A complex of a N-on-B antisite defect and a missing B atom in hexagonal boron nitride (at the measured lattice, charge 0, spin 1/2, about Cs symmetry, nucleus: B with 3 N at 1.39 to 1.49 Å, 1.39 Å from the atom with the most spin) was studied in HSE06 (remark: in a test radical the isotropic part was over 25% off the all-electron value), where its principal ¹¹B hyperfine coupling constant of smallest magnitude equals 1.78 MHz, its intermediate-magnitude principal value of A(¹¹B) equals 4.80 MHz, its principal ¹¹B hyperfine coupling constant with the largest absolute value equals 21.2 MHz and its core-polarization contribution to the ¹¹B isotropic hyperfine coupling constant equals -0.01 MHz.